Calculated properties

Q: What does DD-r2SCAN + one-dimensional multiphonon theory with HSE06 coupling give for a Na_i center in low quartz (SiO2) (N↑ − N↓ equivalent to 1 μB at q = 0 and 0 μB at q = -1, higher-lying local minimum at q = 0) (remark: one charge is never the lowest (negative U); near or past the s-wave limit, so it only shows fast capture; such values missed their lab check badly, and real capture can be far faster)?
A: The direct non-radiative multiphonon capture cross-section for electrons at 300 K, defect initially in charge state 0 is 1.8e-14 cm².

Q: What does r2SCAN+rVV10 give for polar orthorhombic Hf0.5Zr0.5O2 (space group 29) with cation-site Pb at 3.12% and compensating O vacancies on 1.56% of the O sublattice (σ = 0, Zr16Hf15PbO63 SQS (one configuration), homogeneous P reversal through Pbcm, O anions traversing the metal planes) (remark: not checked against measurements)?
A: The ferroelectric switching energy barrier is 140.9 meV per formula unit, the energy of the switched state referenced to the as-built state, dopants staying on the same sites is 1.1 meV per formula unit and the Ps along c (ΔP/2) is 65.4 μC cm⁻².

Q: What does r2SCAN meta-GGA give for a Ti_i center in Si-I (total spin moment of 3 μB in the +1 charge state and 2 μB in the 0 charge state) (remark: this level is far from its measurements)?
A: The configuration coordinate displacement ΔQ for the +1/0 transition is 0.59 amu^½ Å and the largest atomic displacement between the +1 and 0 charge states is 0.03 Å.

Task: estimate the r2SCAN meta-GGA result for P solute at the bcc Mo Σ17(530)[001] STGB (1.15 at/nm² of solute) (remark: this method missed its lab check).
Answer: segregation energy at the most stable site, relative to the most stable site in bulk Mo (negative = bound) -1.88 eV